Calculations on Nb₄AlTe₈ (space group R3m, no. 160) with r2SCAN+rVV10 yield an electron band mass of 1.20 mₑ.
Calculations on C₁₀H₁₀ClNO₃ (space group P2₁, no. 4) with r2SCAN+rVV10 yield an electron band mass of 4.20 mₑ.